polar orthorhombic (Pca21) ZrO2 with Mg on 6.25% of the cation sites and compensating vacancies on 3.12% of the O sites, stress-free, one quasi-random Zr30Mg2O62 cell / r2SCAN+rVV10 / average Bader charge per Mg atom 1.77 e / average Bader charge per Zr atom 2.68 e / average Bader charge per O atom -1.36 e
magnesium-doped tetragonal HfO2 (space group P42/nmc) with Mg on 3.12% of its cation sites and compensating vacancies on 1.56% of its O sites, in-plane lattice fixed to the polar phase's (111) plane at -2% biaxial strain, most stable orientation of this phase, one Hf31MgO63 special quasirandom structure / r2SCAN+rVV10 (remark: the tetragonal cell is distorted, and is tetragonal only on average) / average Bader charge per Mg atom 1.76 e / average Bader charge per Hf atom 2.73 e / average Bader charge per O atom -1.37 e